Computed values

With r2SCAN meta-GGA, we obtain for the V_Si–P complex in Ni2Si (nickel silicide) [Pnma] (remark: not checked against measurements; the lowest interstitial has a host atom off its site, which may take a high barrier to reach; in the undisturbed crystal it would dissolve less, bind to vacancies more strongly and perhaps move faster) a log10 of the vacancies per host atom needed to trap half of the P (100 °C) of -68.0, a log10 of the vacancies per host atom needed to trap half of the P (400 °C) of -38.0 and a log10 of the vacancies per host atom needed to trap half of the P (800 °C) of -24.1.